DFT-HSE06 gives Ti_i diffusion in orthorhombic Si2N2O (space group Cmc2_1) (2+ charge state, unpaired electrons: 2) a migration barrier Em in the [0 0 1] direction of 0.87 eV.

DFT-HSE06 predicts that P on Si's site next to interstitial H in diamond cubic Si (space group Fd-3m) has an ε(+2/0) − Ev of 0.14 eV and an Ec − ε(+2/0) of 1.00 eV.